Simulation summary

- 4H-SiC, vanadium at the Si position neighboring a Si vacancy, 4H polytype, charge -2, spin 1/2, on the hexagonal site of Si and the quasi-cubic site of Si, about C1 symmetry, nucleus: V with 4 C at 1.77 to 2.08 Å, part of the defect, 4.38 Å from the atom with the most spin: HSE06 hybrid DFT (remark: transition-metal guests' couplings missed their lab check; the ground state is unsure; the orbital term is left out, and may be large) isotropic ⁵¹V hyperfine coupling a 3.11 MHz, axial ⁵¹V hyperfine coupling b (A∥ = a + 2b) 5.86 MHz